First-principles data

Task: estimate the HSE06 result for Hf on Si's site near the interface of monoclinic HfO2(001) on amorphous SiO2 (0.9 Å from interface 2 in a-SiO2, coordinated by 4 O) (remark: one site in one model; one charge is only metastable; this method missed its lab check).
Answer: ε_vert(-2→-1) − E_VBM(monoclinic HfO2) 5.27 eV, relaxation energy after the vertical transition from charge -2 to -1 0.99 eV and total mass-weighted displacement, -1/-2 3.6 amu^½ Å